DFT results

GaPdLa₂ (space group No. 123) / PET-OMat-S (machine-learned potential) / lowest optical phonon frequency at Γ (imaginary shown as negative) 60.20 cm⁻¹
ZnMg₄S₄Te (space group No. 82) / MACE-MPA-0 (machine-learned potential) / lowest optical phonon frequency at Γ (imaginary shown as negative) 82.04 cm⁻¹